{"compound": "Sn2SiGeO8", "space_group": "Imm2", "method": "DFT (PBEsol)", "remark": "doubtful: the cell and its end members may not have kept one structure", "mixing energy relative to SnGeO₄ and SnSiO₄ in the I41md structure [meV per atom]": 2.346}